Calculated properties

## monoclinic Ba₂S₄Si in P2₁/m, Al-on-Si substitution, 1-in-4 replacement
LDA results
remark: doubtful: it includes the strain energy of another functional's geometry
ΔE_sub: 0.57 eV

## rhombohedral Cd₅MgS₂Se₄ in R3, Zn-on-Cd substitution (next to 1 S and 3 Se), 1-in-10 replacement
PET-OMat-S (machine-learned potential) results
ΔE_sub: -0.18 eV

## monoclinic Ge₅SSe₅Sn in Pm, Te-on-Se substitution (site 5 of 5), 1-in-10 replacement
mBEEF results
remark: doubtful: it includes the strain energy of another functional's geometry
ΔE_sub: 0.22 eV

## tetragonal As₄IrNi₃Y₂ in P4̄m2, Pb-on-As substitution (site 1 of 3), 1-in-16 replacement
r²SCAN results
ΔE_sub: 1.95 eV

## chalcopyrite AlCuSe₂ in I4̄2d, As-on-Cu substitution, 1-in-10 replacement
LDA results
remark: doubtful: it includes the strain energy of another functional's geometry
ΔE_sub: 2.40 eV

## orthorhombic BeCd₃O₄ in Pmn2₁, Bi-on-Cd substitution (site 2 of 2), 1-in-12 replacement
r2SCAN+D3(BJ)-ATM results
ΔE_sub: 1.11 eV

## BaYAgTe3 in Cmcm, Sr substituting for Ba, 1 in 6
LDA results
remark: doubtful: it includes the strain energy of another functional's geometry
ΔE_sub: 0.34 eV

## monoclinic BaCd₂Cs₂Se₄ in C2/m, S-on-Se substitution (3-fold site), 1-in-12 replacement
r²SCAN results
ΔE_sub: 0.02 eV

## trigonal Ge₉SiSn₂ in P3m1, Sb-on-Ge substitution (site 7 of 9), 1-in-36 replacement
PBEsol results
remark: doubtful
ΔE_sub: 0.42 eV

## MgRh2In in Fm-3m, Ag substituting for Rh, 1 in 16
r²SCAN results
ΔE_sub: 0.68 eV

## triclinic C₃Ta₂Ti₂ in P1̄, Sn-on-Ta substitution, 1-in-8 replacement
HSE06 results
ΔE_sub: 5.47 eV

## tetragonal Cu₄La₂MgSi₃ in P4̄m2, Ca-on-Mg substitution, 1-in-4 replacement
PET-OMat-S (machine-learned potential) results
ΔE_sub: 0.66 eV